compound; symmetry; system; functional; remark; surface energy σ [J/m²]; measured
MgVN₂; R3̄m, No. 166; (112̄0) facet, film thickness 5.8 Å; hybrid DFT (HSE06); doubtful: it includes the strain energy of another functional's geometry; 2.0; -
hcp Au; -; (112̄0) facet, film thickness 7.2 Å; DFT (r2SCAN); doubtful; 1.0; Au (fcc, Fm-3m): mean surface energy 1.4 J/m² (solid surface tension)
Ta₅Pd; Cmmm, No. 65; (010) facet, film thickness 6.7 Å; DFT (r2SCAN); -; 3.0; -
Ir₅Rh₄; I4/mmm, No. 139; (001) facet, film thickness 7.6 Å; r²SCAN+SOC; doubtful: it includes the strain energy of another functional's geometry; 3.0; -